formula & space group & case & functional & remark & result \\
\hline
initially bare WO$_{3}$(001) (monoclinic phase) + 5.5 HCl/nm² adsorbed & - & reaction HCl(g) → HCl(surface, split or whole), surface unit cell of 1.08 nm² & rev-vdW-DF2//r2SCAN+rVV10 & not checked against measurements & mean reaction energy (from zero up to this coverage) -0.72 eV; mean reaction energy (from 3.7 per nm² up to this coverage) -0.66 eV \\
SiF$_{4}$(ads) → SiF$_{3}$(ads) + F(ads) on tetragonal WSi$_{2}$(112) (Si termination, F precoverage 9.6 nm⁻²) & - & 1.24 nm² surface supercell & RPBE//rev-vdW-DF2 & the surface itself rearranges; the layer rearranges into a higher form than its reference, and a lower one may exist; an adsorbed state may be short-lived; may include a further rebuilding of the surface & reverse activation barrier from the separately adsorbed products 1.43 eV \\
Au adatom on Rh(110) & - & - & r2SCAN+rVV10 & this method missed its lab check on barriers; the slab's magnetism may be an artefact & hopping diffusion barrier in the easiest direction 0.550 eV; hopping diffusion barrier in the second easiest direction 1.095 eV; barrier for exchange with a surface atom 0.876 eV \\
alpha-GaN & - & F$_{\mathrm{i}}$-Ca$_{\mathrm{Ga}}$ pair, Cs-symmetric defect, net charge -2 & RPBE at r2SCAN's lattice & further local modes may be missing & mean distance from F to 2 Ga neighbours (for the defect's F) 2.027 Å \\
β-Si3N4(0001) with 6.0 NH2 and 6.0 NH per nm² & - & band of the symmetric C-H stretch of CH3 bonded to C (one mode per cell) at the reacting site after the step N-H* + Si(nPr)(OMe)3 → N-Si(nPr)(OMe)2* + MeOH, 1.5 nm² cell & DFT (PBEsol) & not checked against measurements; the product may have lower forms & infrared intensity (per cell, field normal to the surface) 1.9 km/mol \\
cubic Y$_{2}$O$_{3}$ & Ia-3, No. 206 & Ni$_{\mathrm{Y}}$ defect, charge -2, spin 1/2, on the Y site with 6 O at a mean 2.28 Å, about C1 symmetry, nucleus: Y with 6 O at 2.21 to 2.35 Å, 3.21 Å from the atom with the most spin & r2SCAN on HSE06 geometries & - & net spin on the atom (in its Voronoi cell) -0.015 electrons \\
Al(CH$_{3}$)$_{3}$* on Al-terminated Al$_{3}$Ti(110) precovered with 17.1 Al*/nm² & - & 1.4 nm² surface supercell & rev-vdW-DF2 & this method missed its lab check on clean surfaces; an adsorbed state may be short-lived & change in adsorption energy from the clean surface (positive if weaker) 0.24 eV \\
single Zr adatom on clean RuAl(110) & - & - & transition-state theory on rev-vdW-DF2 & the same calculation in r2SCAN+rVV10 missed its lab check on barriers & rate per path of hopping in the second easiest direction (25 °C) 1.6e-08 s⁻¹; rate per path of hopping in the second easiest direction (100 °C) 0.00020 s⁻¹; rate per path of hopping in the second easiest direction (250 °C) 9.0 s⁻¹; rate per path of hopping in the second easiest direction (400 °C) 3500 s⁻¹ \\